dissociation of adsorbed Si3H8 into adsorbed SiH3SiH2 and SiH3 on the Ni/Si-terminated NiSi(111) surface bearing 1.3 N,N'-diisopropylacetamidinate (iPr-amd) per nm², 1.54 nm² cell, iPr-amd: N,N'-diisopropylacetamidinate
functional: rev-vdW-DF2
remark: not checked against measurements; an adsorbed state may be short-lived; only a state on top of the layer, and a chemisorbed one may have been missed; it may split as it lands
reaction energy for separately adsorbed reactants and products: -1.45 eV

the reaction SiCl2OCH3* → CH3O* + SiCl2* on Si-terminated HfSi(210) (axes b < c < a)
functional: r2SCAN+rVV10//rev-vdW-DF2
remark: not checked against measurements
reaction energy for separately adsorbed reactants and products: 0.27 eV

the reaction CH3CCC(CH3)O* → CH3CCCCH3* + O* on Co/Si-terminated CoSi2(110)
functional: rev-vdW-DF2
remark: not checked against measurements
reaction energy for separately adsorbed reactants and products: -0.79 eV

surface reaction HI(a) → H(a) + I(a) over Si-terminated NbSi2(10-12) precovered by I at 5.2 per nm², 1.53 nm² cell
functional: rev-vdW-DF2
remark: not checked against measurements
reaction energy for separately adsorbed reactants and products: -1.11 eV

splitting of surface-bound SiICH3 into surface-bound SiCH3 and one iodine adatom on the molybdenum/silicon-terminated (110) face of tetragonal MoSi2
functional: r2SCAN+rVV10//rev-vdW-DF2
remark: not checked against measurements
reaction energy for separately adsorbed reactants and products: -0.59 eV

amorphous Si3N4 with 4.3 NH2 and 4.3 NH per nm², reaction N-H* + InMe3 → N-InMe2* + CH4 (first ligand exchange), 1.16 nm² cell
functional: HSE06-D3(BJ)//r2SCAN+rVV10
remark: not checked against measurements; its edge-sharing tetrahedra may be unusually reactive; one patch of a glass that a learned potential made
net energy change from isolated reactants to isolated products: -1.58 eV
E(adsorbed products before desorption) − E(separated reactants): -1.80 eV
energy cost of releasing the product molecule from the surface into the gas phase: 0.23 eV

silanol-terminated SiO2(101) in the α-cristobalite structure, αOH = 4.9 OH/nm² (single silanols only), reaction O-H* + FeCp2 → O-Fe(C5H5)* + CpH (first ligand exchange), 1.63 nm² cell
functional: r2SCAN+rVV10
remark: not checked against measurements; the path was followed in a higher electronic state
energy of reaction from isolated reactants to adsorbed products, before any product desorbs: 0.48 eV
E_des (product): 0.77 eV

La2Si2O7 in the amorphous state, reaction La-O + CH3OH → La-OCH3 + H-O of one molecule with one La-O bond, at one 2.36 Å bond picked for a low transition state, with the attacked La bonded to 6 O, and the leaving O to 1 Si and 2 La at angles of 101° and 165° to the bond
functional: PBE0-D3(BJ) on r2SCAN+rVV10 geometries
remark: the same calculation in r2SCAN+rVV10 missed its lab check on reaction energies; a learned potential made the glass; other bonds change too; the search is unsure in glasses with a metal
reaction energy ΔE referenced to the isolated molecule and the bare glass, negative if favorable: -0.69 eV